Simulation summary

rhombohedral HfO2 (111) slab model (space group R3, No. 146, 5 cation layers, no substrate), indexed on a 5.1 × 5.1 × 5.1 Å cell, with 2 × (O replaced by NH) on each face per 44 Å² cell, faces named by its polarization as cut by r2SCAN+rVV10 (remark: not checked against measurements; the film left that phase as it relaxed, and what it became depends on the search; rough, as the bare film leaves this phase) → energy change from the bare film (per O replaced by NH, taking up NH3 and giving off H2O, negative if favorable) 1.003 eV
free-standing (111) slab of cubic (Fm-3m) ZrO2 with 5 cation layers, with 2 NH in place of 2 O per face in a 45 Å² surface unit cell by PBEsol on r2SCAN+rVV10 geometries (remark: not checked against measurements; the film left that phase as it relaxed, and what it became depends on the search; the bare film was held to its symmetry) → energy change from the bare film (per O replaced by NH, taking up NH3 and giving off H2O, negative if favorable) 0.814 eV
vacuum-separated Hf0.5Zr0.5O2 (100) slab containing 8 cation planes and constructed from the tetragonal structure (space group P42/nmc), indexed with a = 3.6 Å, b = 3.6 Å, c = 5.2 Å, alternating Hf/Zr layers, coverage of 4 H2O per 37 Å² surface cell on each side by r2SCAN on r2SCAN+rVV10 geometries (remark: the same calculation in r2SCAN+rVV10 missed its lab check; the bare film is only metastable; it may have no barrier to the lower form; only metastable) → energy change from the bare film (per H2O taken up, negative if favorable) -1.256 eV